Calculated properties

At the rev-vdW-DF2//r2SCAN+rVV10 level, the reaction O-H* + Ru(dmpd)2 → O-Ru(dmpd)* + Hdmpd (Ru(dmpd)2 = bis(2,4-dimethylpentadienyl)ruthenium) on amorphous WO3 with 4.1 OH/nm² (model of the native oxide on W) (supercell area of 1.46 nm²) (remark: r2SCAN+rVV10 missed its lab check on barriers; a lower path may exist; one patch of a glass that a learned potential made; the saddle may be that of another motion) shows a transition-state energy relative to the adsorbed state of 0.31 eV and an energy of the transition state with respect to the separated reactants of -0.71 eV.

At the optB88-vdW//r2SCAN+rVV10 level, the reaction MoOCl3* + H2 → MoHCl3(OH)* (with further changes of bonds) on amorphous HfO2 substrate with 6.7 OH sites per square nanometer bearing the surface-bound MoOCl3 and Cl fragments of a dissociated MoOCl4 molecule (supercell area of 1.19 nm²) (remark: not checked against measurements; one patch of a glass that a learned potential made; other bonds change too; the precursor's own reaction is doubtful; the reference surface relaxed to a lower form) shows a transition-state energy relative to the adsorbed state of 1.85 eV, an energy of the transition state with respect to the separated reactants of 1.81 eV and an energy change from isolated reactants to adsorbed products, surface annealed of 0.18 eV.

According to rev-vdW-DF2//r2SCAN+rVV10, the etch step (*Ge)2(*GeH)GeF + HF(g) + NH3(g) → (*Ge)2GeF2 + *GeH2 + NH3(g) (HF breaking the Ge-Ge dimer bond, with NH3 as the proton's relay) on Ge(100)-(2×1):H with one H per dimer atom (in-plane cell area of 1.28 nm²) (remark: r2SCAN+rVV10 missed its lab check on barriers) has a ΔE‡ relative to the adsorbed reactants of 0.66 eV, an energy of the transition state with respect to the infinitely separated reactants of -0.40 eV, a transition-state energy relative to the adsorbed products of 0.40 eV and an overall barrier height (greatest energy of any state above any preceding one, desorption steps included) of 0.66 eV.

At the RPBE//r2SCAN+rVV10 level, the reaction GeH4(g) + Cl* → GeH3* + HCl(g) (exchange with a surface group; the two bonds swap partners) at a surface Si atom that is rebonded to a step on chlorine-covered silicon (001)-2×1 surface containing rebonded SB steps (surface supercell of 4.73 nm²) (remark: not checked against measurements) shows a forward reaction barrier from the adsorbed state of 2.10 eV, an ETS − E(separated reactants) of 2.36 eV, a barrier for the back reaction of the adsorbed products of 1.12 eV and an overall kinetic barrier for reaction and desorption (largest cumulative climb between any state and a later one) of 2.36 eV.

At the r2SCAN+rVV10 level, the reaction O-H* + InMe3 → O-InMe2* + CH4 (InMe3 = trimethylindium) on amorphous Al2O3 with 7.2 OH/nm² (supercell area of 1.11 nm²) (remark: this method missed its lab check on barriers; includes a surface proton's move; one patch of a glass that a learned potential made; the slab has a lower form) shows a transition-state energy relative to the adsorbed state of 0.39 eV.

At the HSE06-D3(BJ)//r2SCAN+rVV10 level, the reaction O-Hf(C5H5)(NMe2)2* + MeOH → O-Hf(C5H5)(NMe2)(OMe)* + HNMe2 (co-reactant's ligand exchange; following O-H* + HfCp(NMe2)3 → O-Hf(C5H5)(NMe2)2* + HNMe2; the grafted Hf is bonded to one O of the surface) on α-cristobalite SiO2(101) with 4.9 single Si-OH groups per nm² (surface supercell of 1.63 nm²) (remark: r2SCAN+rVV10 missed its lab check on barriers; a higher saddle may lie on the way; a lower path may exist; the saddle covers only part of the step) shows a forward reaction barrier from the adsorbed state of 0.59 eV, an ETS − E(separated reactants) of -0.23 eV and a barrier for the back reaction of the adsorbed products of 0.37 eV.

At the r2SCAN+rVV10 level, the etch step Cl2(g) → Cl (on 1 Si) + Cl (on 2 Ni) (Cl2 breaking its Cl-Cl bond) on bare NiSi(010), in the setting Pnma, whose b is the shortest axis (1.13 nm² cell) (remark: not checked against measurements; no saddle was found; the surface is metastable, as it has a lower form) shows an activation energy from the initial state of 0.00 eV.

According to rev-vdW-DF2//r2SCAN+rVV10, the reaction SiH4(g) → SiH3* + H* (dissociative adsorption) at the two atoms of one dimer (bare Ge and bare Ge) on clean 2×1 surface of pseudomorphic Si0.75Ge0.25(001) with the Si in-plane lattice parameter (in-plane strain −1.0%) (surface supercell of 2.36 nm²) (remark: r2SCAN+rVV10 missed its lab check on barriers; one random arrangement of the alloy) has a forward reaction barrier from the adsorbed state of 0.72 eV, an ETS − E(separated reactants) of 0.39 eV, an activation energy of the reverse reaction of 1.65 eV and an Ea,overall (largest energy increase from any state to a later one) of 0.72 eV.

At the r2SCAN+rVV10 level, the reaction N-H* + Ta(NtBu)(NMe2)3 → N-Ta(NtBu)(NMe2)2* + HNMe2 (Ta(NtBu)(NMe2)3 = (tert-butylimido)tris(dimethylamido)tantalum) on non-crystalline Si3N4 with 4.3 surface NH2 and 4.3 surface NH per square nanometer (supercell area of 1.16 nm²) (remark: this method missed its lab check on barriers; crowded by its periodic images; its edge-sharing tetrahedra may be unusually reactive; one patch of a glass that a learned potential made; the slab has a lower form) shows a transition-state energy relative to the adsorbed state of 0.55 eV and an energy of the transition state with respect to the separated reactants of -0.60 eV.

At the r2SCAN+rVV10 level, the reaction B2H6(g) → BH3* + BH3(g) (dissociative adsorption) at the two atoms of one dimer (bare Si and bare Si) on Si(001) 2×1 surface, H-terminated away from the reaction site, with one Sb atom immediately beneath the site (surface supercell of 2.36 nm²) (remark: this method missed its lab check on barriers; the products lie above the transition state; the saddle covers only part of the step) shows a forward reaction barrier from the adsorbed state of 0.82 eV, an ETS − E(separated reactants) of 0.60 eV and an overall kinetic barrier for reaction and desorption (largest cumulative climb between any state and a later one) of 1.13 eV.

At the HSE06-D3(BJ)//r2SCAN+rVV10 with a ωB97M-V cluster correction level, the etch step (*Ge)SiH3 → *GeH + SiH2(g) (SiH2 leaving; once the site has reacted with 2 H2) on (100) surface of Si0.5Ge0.5 in the 2×1 reconstruction with one H at each end of every dimer (site: Si, initial bonds (Å): H 1.48, H 1.48, H 1.49, Ge 2.39, bonds broken: 1.48 and 2.39 Å, cell area: 1.22 nm²) (remark: r2SCAN+rVV10 missed its lab check on barriers; a lower path may exist; may include the relief of strain in an etched pit; no saddle was found; one random arrangement of the alloy) shows a kinetic barrier of 2.74 eV.

According to ωB97M-V//r2SCAN+rVV10, the etch step CH3Cl(g) → CH3 (on 1 O) + Cl (on 1 Ti) (CH3Cl breaking its C-Cl bond) on bare anatase TiO2(001) (cell area 1.28 nm²) (remark: not checked against measurements) has an intrinsic barrier from the adsorbed state of 0.99 eV, an ETS − E_separated reactants of 0.40 eV and an activation energy of the reverse reaction of 1.85 eV.

At the rev-vdW-DF2//r2SCAN+rVV10 level, the reaction CH3* + H* → CH4(g) (recombinative desorption) at two neighbouring top atoms (Ga-CH3 and Ga-H) on otherwise H-covered GaN(0001), with one Mg atom in the nearest like top site that isn't bonded to the site (H on three top atoms in four, 1.05 nm² cell) (remark: r2SCAN+rVV10 missed its lab check on barriers; a higher saddle may lie on the way; a lower path may exist; other bonds change too; the surface rearranged as it relaxed) shows a forward reaction barrier, Ea,fwd of 2.41 eV and a barrier for the back reaction of the adsorbed products of 2.72 eV.

According to optB88-vdW//r2SCAN+rVV10, the reaction SiMe2(NMe2)2 → C6H17N2Si* + H* (by C-H scission, with the H going to the surface's N; SiMe2(NMe2)2 = bis(dimethylamino)dimethylsilane) on clean TiN(100) (supercell area of 1.16 nm²) (remark: r2SCAN+rVV10 missed its lab check on barriers) has a transition-state energy relative to the adsorbed state of 1.40 eV and an energy of the transition state with respect to the separated reactants of 0.00 eV.

According to ωB97M-V//r2SCAN+rVV10, the ligand transfer F* + Si(CH3)4 → CH3* + SiF(CH3)3, which hands CH3 to a top Al atom (originally bonded to 5 F) on α-AlF3(11-20) (cell area 1.39 nm²) (remark: r2SCAN+rVV10 missed its lab check on barriers) has an intrinsic barrier from the adsorbed state of 1.07 eV, an ETS − E_separated reactants of 0.43 eV, an ETS − E_products(ads) of 1.13 eV and an overall barrier height with desorption, max(Ej − Ei) for state j after state i of 1.07 eV.

At the r2SCAN+rVV10 level, the ligand transfer F* + AlCl(CH3)2 → Cl* + AlF(CH3)2, which hands Cl to a top Ga atom (originally bonded to 6 F) on GaF3(01-12) at its sixfold site (2.01 nm² cell) (remark: this method missed its lab check on barriers; a higher saddle may lie on the way; a lower path may exist) shows an activation energy from the initial state of 0.99 eV, an ETS − E_separated reactants of -1.35 eV, an ETS − E_products(ads) of 1.74 eV and an overall barrier height with desorption, max(Ej − Ei) for state j after state i of 2.66 eV.